Computed values

Task: estimate the PBEsol ΔSCF on HSE06 geometries result for a Zn atom (bonded to 2 O at 1.96 to 2.09 Å and 1 Ga at 2.38 Å; 1.7 Å from the defect's centre; 0.1 Å into the amorphous Al2O3 from the interface) at an O vacancy (charge 0; 1.0 Å into the amorphous InGaZn4O7 from the interface) in a stack of amorphous InGaZn4O7 capped with amorphous Al2O3 (remark: atoms' shifts narrowly missed their lab check; one small model of the interface; includes a wider rearrangement of the stack; atoms move off their sites; includes this model's interface dipole).
Answer: Zn 2p XPS peak shift toward higher binding energy from the average position inside the amorphous InGaZn4O7 before the defect is introduced 0.50 eV, initial-state term of the Zn 2p XPS chemical shift, measured from the mean peak position within the amorphous InGaZn4O7 layer of the model without the defect 0.80 eV and core-hole relaxation contribution to the Zn 2p chemical shift vs. the defect-free a-InGaZn4O7 interior average -0.30 eV

Task: estimate the r2SCAN+rVV10 result for a surface Ga atom (bonded to 3 As, and to O of the adsorbate; 0.2 Å below the adsorbate-free surface's top heavy atom) beside the adsorbed product of the step H2O → OH* + H* (H2O dissociates at a bond to H) on bare GaAs (110) substrate (surface coverage 0.74 nm⁻²) (remark: the product may have lower forms).
Answer: shortest Ga–As bond 2.42 Å, maximum bond distance r_max(Ga–As) 2.57 Å and interatomic distance of the Ga-O bond (substrate to adsorbate) 1.80 Å

Task: estimate the r2SCAN+rVV10//rev-vdW-DF2 result for dissociation of adsorbed SiH3CH3 into SiH2CH3* and H* on Si-terminated CoSi2(111) bearing 1.3 ⁱPr-amd per nm² (1.49 nm² cell, iPr-amd: N,N'-diisopropylacetamidinate) (remark: the same calculation in rev-vdW-DF2 missed its lab check on clean surfaces' barriers; the clean surface's cell may differ in width; it binds differently on the clean surface).
Answer: ΔETS relative to the clean surface (gas-phase reference for both) 0.26 eV

Q: What does DLPNO-CCSD(T)/CBS//B3LYP-D4 plus ωB97M-V/SMD solvation give for the wet-etch step in which aqueous OH⁻ cleaves Si(OH)3-F at the Si-F bond (1 M etchant, 2 more waters treated explicitly, associative channel) (remark: this method missed its lab check; the change with temperature is unreliable)?
A: The common logarithm of the transition-state theory (TST) rate per bond per second in 1 molar etchant at 80 °C is 4.6.

Q: What does harmonic transition-state theory on r2SCAN+rVV10//rev-vdW-DF2 give for the elementary step CH3CH2OH* → CH3CH2O* + H* on PF3-covered Rh(111) with 3.0 preadsorbed PF3 per nm² (slab cell with a surface area of 1.01 nm²) (remark: the same calculation in rev-vdW-DF2 missed its lab check on clean surfaces' barriers; the slab's lower magnetic state isn't used)?
A: The log10 of the rate constant of the forward reaction in s⁻¹ at 200 °C is 5.7, the log10 of the rate constant of the forward reaction in s⁻¹ at 300 °C is 7.0, the log10 of the rate constant of the forward reaction in s⁻¹ at 400 °C is 8.0 and the log10(k_rev/s⁻¹) at 300 °C, per site at unit coverages is 4.0.

Task: estimate the HSE06 on r2SCAN geometries result for an O atom (neighbours Ga at 1.86 Å (which has 4 O), Ga at 1.92 Å (3 O), In at 2.11 Å (6 O); 3.03 Å from the defect) at an O vacancy with one H 2.7 Å away (charge -1; as H on metal; the missing O was bonded to 1 In, 1 Ga and 1 Zn; the metals nearest to the vacant site are Ga at 1.6 Å, Zn at 1.7 Å, In at 2.3 Å, Zn at 3.2 Å and Zn at 3.7 Å) in amorphous In-Ga-Zn-O (In:Ga:Zn = 5:1:6) (remark: such values missed their lab check; a learned potential made the glass; it may ionize in a larger cell; metals trap two of the electrons, and in HSE06 such forms are almost never as stable as charge +1).
Answer: electric quadrupole coupling constant C_Q of the O-17 nucleus 5.27 MHz and EFG asymmetry parameter η 0.41

Task: estimate the ωB97X-D3(BJ) result for the transition state of the gas-phase reaction Hf(MeCp)2(CH3)2 + cyclo[NHSiH2NHSiH2] → Hf(NHSiH2NHSiH2CH3)(MeCp)2(CH3) (singlet path; second reactant: a molecular model of a silazane ring of two Si; surface modeled: silicon nitride).
Answer: distance between the Si and C atoms of the bond being made 2.38 Å and Si–C Mayer bond order (forming bond) 0.41

Q: What does PBE0-D3(BJ)//ωB97X-D3(BJ) give for the gas-phase insertion TaH3Cp2 + SiCl2 → TaH2(SiHCl2)Cp2 (remark: the same calculation in ωB97M-V missed its lab check on activation energies)?
A: The ΔH‡(298 K) relative to separated reactants on the singlet surface is -68.3 kJ/mol.

Task: estimate the r2SCAN+rVV10//rev-vdW-DF2 result for the reaction SiH(CH3)3* → SiH(CH3)2* + CH3* on Pt(111) (remark: not checked against measurements).
Answer: reaction energy at infinite separation of the adsorbed species -1.19 eV

Q: What does DD-PBE0 on r2SCAN+rVV10 geometries give for perovskite BaTiO3 with 1 Sr for Ba and 1 Zr for Ti in 8 formula units (one quasi-random cell, stress-free, space group R3m) (remark: not checked against measurements)?
A: The theoretical bandgap energy is 4.03 eV.

Q: What does r2SCAN + harmonic transition-state theory give for S migration by the interstitial mechanism in RhSi (space group Pnma) (on the way S takes a site of Si and pushes that atom out, in the fastest direction, along [010]) (remark: not checked against measurements; most of the impurity would be trapped at vacancies, so a measured diffusivity would be lower)?
A: The base-10 logarithm of the diffusivity D (m²/s) at 100 °C is -24.3, the base-10 logarithm of the diffusivity D (m²/s) at 400 °C is -16.1, the base-10 logarithm of the diffusivity D (m²/s) at 800 °C is -12.3, the diffusion Ea (local Arrhenius slope, 400 °C) is 1.37 eV and the base-10 logarithm of the Arrhenius prefactor for diffusion in m²/s at 400 °C is -5.8.

Q: What does r2SCAN give for a Ga atom (bonded to 4 O; 3.14 Å from the defect) at an O vacancy (charge +2; the missing O was bonded to 1 Ga and 2 Zn; nearest metals Zn at 2.0 Å, Zn at 2.7 Å, Ga at 2.7 Å, Zn at 2.8 Å and Zn at 3.0 Å) in amorphous ternary oxide containing gallium and zinc in a mole ratio of 1 to 5 (remark: such values missed their lab check; a learned potential made the glass; includes a lasting rearrangement of the glass)?
A: The C_Q (e²qQ/h) of ⁷¹Ga is 14.9 MHz and the EFG asymmetry parameter η is 0.27.

Q: What does binary-encounter-Bethe (BEB) theory on G0W0 levels//ωB97X-D3(BJ) give for gaseous Si(CH2SiMe3)(OMe)3 (name: trimethoxy(trimethylsilylmethyl)silane) (remark: not checked against measurements)?
A: The Maxwellian electron-impact ionization rate coefficient at Te = 2 eV is 5.8e-16 m³/s, the Maxwellian electron-impact ionization rate coefficient at Te = 3 eV is 5.4e-15 m³/s, the Maxwellian electron-impact ionization rate coefficient at Te = 5 eV is 3.9e-14 m³/s and the Maxwellian electron-impact ionization rate coefficient at Te = 10 eV is 2.2e-13 m³/s.

Q: What does HSE06 give for the Ta_Zr–H_i center in monoclinic ZrO2 (space group P21/c) (charge +1, spin 1/2, about C1 symmetry, nucleus: Ta with 7 O at 2.06 to 2.20 Å and 1 H at 2.36 Å, part of the defect and with the most spin) (remark: transition-metal guests' couplings missed their lab check; this charge is never the stable one; much of the isotropic part may be the PAW potential's error; the PAW potential made test molecules' isotropic parts too large; the orbital term is left out, and may be large; the isotropic part lacks core polarization; in a test radical the isotropic part was over 25% off the all-electron value)?
A: The ¹⁸¹Ta hyperfine matrix eigenvalue with the smallest absolute value is -357 MHz, the intermediate-magnitude principal value of the ¹⁸¹Ta hyperfine coupling tensor is -409 MHz and the ¹⁸¹Ta A-tensor principal component with the largest absolute value is -583 MHz.

Task: estimate the RPBE result for Th diffusion in fcc Ir along the Σ3 (112) symmetric tilt grain boundary with tilt axis [1-10] (remark: the same calculation in r2SCAN missed its lab check).
Answer: total activation energy for diffusion along [1-10] 2.47 eV, total activation energy for diffusion along [11-1] 3.29 eV, activation energy difference relative to bulk diffusion, along the easiest direction -0.39 eV and Qgb,min − Q_bulk + E_seg -2.33 eV

Q: What does B2GP-PLYP-D3(BJ)//ωB97X-D3(BJ) give for the gas-phase ion-pair formation e⁻ + TiF2(NMe2) → TiF2⁻ + NMe2⁺ (rearranged) + e⁻ (remark: not checked against measurements)?
A: The thermodynamic threshold energy at 0 K is 8.46 eV.

Q: What does r2SCAN on HSE06 geometries give for Sn on Si's site next to Sn on Si's site in alpha-quartz SiO2 (space group P3221) (charge -1, spin 1/2, about C1 symmetry, nucleus: Sn with 4 O at 1.93 to 1.97 Å, part of the defect, 1.97 Å from the atom with the most spin) (remark: a lower, rearranged state exists; the isotropic part lacks core polarization)?
A: The ¹¹⁹Sn isotropic hyperfine parameter is -2401 MHz and the ¹¹⁹Sn dipolar hyperfine coupling T (A∥ = a_iso + 2T) is -61.3 MHz.

Q: What does HISS give for the W_In–V_Ga center in indium gallium zinc oxide InGaZnO4 (space group P2/m) (with an ordered cation distribution, In sublattice site surrounded by 6 O at 2.19 Å on average, net spin moment 2 μB when the charge is +2 and 1 μB when it is +1) (remark: such values missed their lab check)?
A: The E(q = +2, Req of q = +1) − E(q = +2, Req of q = +2) is 1.17 eV, the HR factor, q = +2, starting at the q = +1 geometry is 43, the effective phonon frequency ħΩ for charge state +2 in the +2/+1 configuration coordinate diagram is 23 meV, the E(q = +1, Req of q = +2) − E(q = +1, Req of q = +1) is 1.44 eV, the HR factor, q = +1, starting at the q = +2 geometry is 44 and the effective phonon frequency ħΩ for charge state +1 in the +2/+1 configuration coordinate diagram is 29 meV.

Q: What does TASK on r2SCAN geometries give for MgZnO2, Pmc2₁ phase, with 6.25% of Mg replaced by Ge (1.3 × 10^21 cm^-3) (ordered alloy, neutral dopants in a periodic supercell, undoped r2SCAN lattice parameters, without SOC) (remark: not checked against measurements)?
A: The M_rms·V_cell for dopant scattering of electrons (q = 0.74 Å⁻¹, states 1.26 eV from Ec) is 200 eV Å³.

Q: What does r2SCAN+rVV10 give for S/Ge(100), coverage 1.6 S nm⁻², adsorbed on the clean p(2×2) buckled-dimer reconstruction (1.28 nm² slab cell) (remark: a rebuilt layer, which a real surface needn't reach)?
A: The number of cleaved back bonds in the supercell is 3.

Task: estimate the r2SCAN molecular dynamics result for one impact of a neutral 25 eV He atom on fluorinated monoclinic HfO2(-111) with 18.3 × 10¹⁴ F atoms/cm² (incidence normal to the surface, impact site 0.1 Å from the uppermost Hf atom, passing 0.54 Å from F sitting 1.8 Å above the top and 0.10 Å from Hf sitting at the top, target at 0 K, depths relative to the host's topmost atom, positive down) (remark: one trajectory, not a mean).
Answer: Ek(projectile) at t = 0.4 fs 24.99 eV, Ek(projectile) at t = 2.2 fs 24.90 eV, Ek(projectile) at t = 4.1 fs 23.59 eV, Ek(projectile) at t = 6.2 fs 13.71 eV, Ek(projectile) at t = 7.2 fs 8.96 eV and Ek(projectile) at t = 9.4 fs 15.22 eV

Q: What does r2SCAN give for Si dangling-bond defect of the N_2O≡Si type near the interface of Si4O5N2 on Si(001) (1.9 Å into the amorphous Si4O5N2 from interface 1, total charge 0, reaction: Si-F + H2O → Si-OH + HF) (remark: one path at one site in one model; only H's modes are counted, with one too many at the saddle; not checked against measurements)?
A: The ZPE correction to Ea,fwd with ordinary hydrogen (protium) is -0.085 eV, the zero-point energy of the transition state minus that of the reactant state, with deuterium is -0.060 eV, the ΔZPE of the reverse barrier with hydrogen is -0.062 eV, the ΔE_ZPE,rev (D) is -0.044 eV, the zero-point energy correction to the reaction energy, with hydrogen is -0.023 eV and the ZPE(final state) − ZPE(initial state), D isotope is -0.016 eV.

Q: What does r2SCAN ΔSCF on HSE06 geometries give for an O atom (bonded to 2 Al at 1.84 to 2.01 Å and 2 In at 2.06 to 2.29 Å; 4.4 Å from the defect's centre; 0.6 Å into the amorphous In3GaZn2O8 from the interface) at an O vacancy (charge +2; 1.2 Å into the amorphous Al2O3 from the interface) in a stack of amorphous In3GaZn2O8 capped with amorphous Al2O3 (remark: atoms' shifts narrowly missed their lab check; one small model of the interface; includes a wider rearrangement of the stack)?
A: The defect-induced shift in the O 1s binding energy of the same atom is 1.26 eV.

Q: What does r2SCAN give for the Cl-O pair (Cl off-centre on a vacant Ru site and interstitial O) in Ru (space group P63/mmc) (96-site supercell, 3.02 Å apart, sharing no host neighbours, Cl beside 3 Ru, O beside 4 Ru)?
A: The nearest O–Ru separation is 1.88 Å.